Computed values

Al-Sb bond breaking by H3PO4(aq) in AlSb modeled as an Al(OH)2(H2O)-SbH2 cluster, 3 additional explicit water molecules, 1 M etchant, pathway in which the metal first binds the incoming group by LC-ωPBE-D3(BJ)/SMD//B3LYP-D4 (remark: this method missed its lab check; includes the metal's uptake of water; the metal may hold too few waters) -> G(first intermediate) − G(separated reactants) at 25 °C (intermediate with the bond intact and a new non-water group on the metal) -44.9 kJ mol⁻¹, Gibbs free energy of TS2 (Al–Sb bond cleavage) relative to the separated reactants at 25 °C -12.9 kJ mol⁻¹, Gibbs energy of the second intermediate relative to the separated reactants (with the bond broken and a new group other than water on the metal, 25 °C) -44.7 kJ/mol, Gibbs free energy of TS3 (H transfer) relative to the separated reactants at 25 °C -41.9 kJ mol⁻¹